Mg2SiO4 [Fddd], Al-for-Si substitution (Al_Si), site fraction 1/4 | AM05 | net spin moment of the cell 1 μB | largest spin moment on one atom 0.125 μB
iridium gold telluride Ir2AuTe4 [Fd-3m], Br-for-Te substitution (Br_Te), site fraction 1/32 | DFT (LDA) | density of states within about 0.4 eV of the Fermi level 0.383 states/eV per atom
Ta-W-Ru compound Ta5W4Ru [P4/mmm], (110) face, 4.5 Å thick film | DFT-PBEsol | density of states within about 0.2 eV of the Fermi level 1.302 states/eV per atom
Mg4Co3IrSn4 [I-42m] | DFT-r2SCAN (remark: doubtful: the cell isn't fully relaxed) | calculated band gap 0.00 eV